First-principles data

Compound	System	Theory	Remark	Shortest distance from the molecule's Sn to the surface's O [Å]	Shortest distance from the molecule's Cl to the surface's H [Å]	Maximum relative elongation of the molecule's Sn–Cl bonds on adsorption [%]	net molecular charge in the adsorbed state (Bader partitioning) [e]
dehydrated a-SiO2 (1.4 free OH nm⁻², strained and exposed Si)	SnCl4 adsorbed, surface cell area 1.45 nm²	r²SCAN+rVV10	one patch of a glass that a learned potential made; the slab has a lower form	2.38	2.36	3	-0.01